Calculated properties

Calculations on bismuth sulfobromide (BiSBr) (space group Pnma, no. 62) (temperature: 300) with self-consistent phonons (a learned potential corrected by r2SCAN+rVV10, on DFT's structure as the potential relaxed it when warm) yield a temperature from which it is stable by SCPH in a potential corrected to r2SCAN of 0.0 K.